DFT results

| compound | system | theory | remark | transition-state energy relative to the initial state, excluding zero-point energy [eV] |
|---|---|---|---|---|
| outward O diffusion at Rh(100) | oxygen at 1.7 atoms per nm², moving from its lowest energy minimum at depths of 2.15 to 4.3 Å to its lowest at depths up to 2.15 Å | r2SCAN+rVV10 on rescaled rev-vdW-DF2 geometries | not checked against measurements; the saddle leads to a state with a displaced host atom; not the effective barrier, as the route passes a lower minimum that would trap the atom | 1.48 |
| inward hopping of O at the Ru (10-10) facet | most weakly bound atom of a 4.3 atoms/nm² O adlayer (3 per cell), the rest remaining adsorbed, from its most stable subsurface site within 2.15 Å of the surface to its most stable site at a depth of 2.15–4.3 Å | BEEF-vdW on rescaled rev-vdW-DF2 geometries | not checked against measurements; not the effective barrier, as the route passes a lower minimum that would trap the atom | 1.92 |
| outward migration of atomic oxygen at the aluminum-terminated (100) surface of NiAl | least tightly bound of 7 adsorbed O per cell (10.6 per nm²), returning to its most stable surface site from its most stable site up to 2.15 Å below, with the others kept on the surface | rev-vdW-DF2 | not checked against measurements; the layer reconstructs the surface, and other reconstructions may be lower; a whole plane shifted sideways, so it may depend on the slab's size; metastable, as a structure with a displaced host atom lies lower; a lower minimum on the inner side makes the barrier from there higher; the saddle leads to a state with a displaced host atom; not the effective barrier, as the route passes a lower minimum that would trap the atom | 0.10 |
| outward diffusion of O on Si-terminated TiSi2 (C49) (021) | axes a < c < b, the most weakly bound atom of an adsorbed layer of 9.8 O atoms/nm² (8 per cell), with the others left on the surface, from its most stable site up to 2.37 Å deep to that on the surface | r2SCAN+rVV10 on rescaled rev-vdW-DF2 geometries | not checked against measurements; the real surface would probably be partly covered by its own adatoms; the layer reconstructs the surface, and other reconstructions may be lower; a whole plane shifted sideways, so it may depend on the slab's size; metastable, as a structure with another adatom moved lies over 1 eV lower; the highest saddle may be that of a move along the surface; not the effective barrier, as the route passes a lower minimum that would trap the atom | 0.36 |
| inward hopping of O at the Pd (111) facet | initial state: most stable surface site, final state: most stable subsurface site down to 2.15 Å, moving atom: the most weakly adsorbed of 9 O per cell (15.1 nm⁻²), others remain adsorbed | r2SCAN+rVV10 on rescaled rev-vdW-DF2 geometries | not checked against measurements; metastable, as a structure with a displaced host atom lies over 1 eV lower; the highest saddle may be that of a move along the surface; the saddle leads to a state with a displaced host atom; not the effective barrier, as the route passes a lower minimum that would trap the atom | 0.60 |
| outward diffusion of N at the Ni/Si-terminated NiSi(010) surface | axes b < a < c, the most weakly bound atom of an adsorbed layer of 10.4 N atoms/nm² (6 per cell), with the others left on the surface, from its most stable site 2.15 to 4.3 Å deep to that up to 2.15 Å deep | r2SCAN+rVV10 on rescaled rev-vdW-DF2 geometries | not checked against measurements; a whole plane shifted sideways, so it may depend on the slab's size; not the effective barrier, as the route passes a lower minimum that would trap the atom | 1.01 |
| outward migration of atomic sulfur at the silicon-terminated (011) surface of PtSi | b < a < c, S coverage 1.3 nm⁻², from the lowest-energy site at 2.37–4.73 Å depth to that at ≤ 2.37 Å | RPBE on rescaled rev-vdW-DF2 geometries | not checked against measurements; metastable, as a structure with a displaced host atom lies lower; the saddle leads to a state with a displaced host atom; not the effective barrier, as the route passes a lower minimum that would trap the atom | 0.44 |
| inward hopping of N atoms at the Ti5Si3(0001) surface with Si/Ti termination | initial state: most stable surface site, final state: most stable subsurface site down to 2.15 Å, moving atom: the most weakly adsorbed of 2 N per cell (4.2 nm⁻²), others remain adsorbed | r2SCAN+rVV10 on rescaled rev-vdW-DF2 geometries | not checked against measurements; the slab may have a lower magnetic state; metastable, as a structure with one of the layer's atoms under the surface lies lower; a whole plane shifted sideways, so it may depend on the slab's size; a lower route may have been missed; not the effective barrier, as the route passes a lower minimum that would trap the atom | 0.63 |
| migration of the S atom deeper into CoSi2 at its Si-terminated (111) surface | S areal density 2.0 nm⁻², from the energetically preferred site in the top 2.58 Å to that 2.58–5.16 Å below the surface | RPBE on rescaled rev-vdW-DF2 geometries | not checked against measurements; the thin clean slab is slightly more stable with its upper planes slid; metastable, as a structure with a displaced host atom lies over 1 eV lower; the saddle leads to a state with a displaced host atom; not the effective barrier, as the route passes a lower minimum that would trap the atom | 0.01 |
| inward diffusion of B at the Co/Si-terminated CoSi(100) surface | 1.3 B atoms/nm², from its most stable site up to 2.15 Å deep to that 2.15 to 4.3 Å deep | rev-vdW-DF2 | not checked against measurements; a host atom moved far off its site; metastable, as a structure with a displaced host atom lies lower; the saddle leads to a state with a displaced host atom; not the effective barrier, as the route passes a lower minimum that would trap the atom | 0.77 |
| outward Si diffusion at Ir(111) | 1.7 Si atoms/nm² coverage, out of the favoured site 2.15 to 4.3 Å below the surface into the favoured surface site | rev-vdW-DF2 | not checked against measurements; metastable, as a structure with a displaced host atom lies over 1 eV lower; the saddle leads to a state with a displaced host atom; not the effective barrier, as the route passes a lower minimum that would trap the atom | 0.05 |